At the transition-state theory on rev-vdW-DF2//r²SCAN+rVV10 level, (cyclopentadienyl)tris(dimethylamido)hafnium adsorbed on a full inhibitor layer of CF3COOH (bound by CF3COOH + NH2* → C2O2F3* + NH3; 3.4 per nm²), less one molecule per cell, on a-Si3N4 with 4.3 NH2/nm² and 4.3 NH/nm² (1.16 nm² of surface per supercell) (remark: not checked against measurements; one patch of a glass that a learned potential made; the slab has a lower form; with estimated vibrations) shows an Arrhenius activation energy E_a,des for desorption of the intact molecule, T = 250 °C of 0.77 eV, a log10 k_des (k_des in s⁻¹) for desorption of the intact molecule at 150 °C of 9.9, a log10 k_des (k_des in s⁻¹) for desorption of the intact molecule at 250 °C of 11.6 and a log10 k_des (k_des in s⁻¹) for desorption of the intact molecule at 350 °C of 12.8.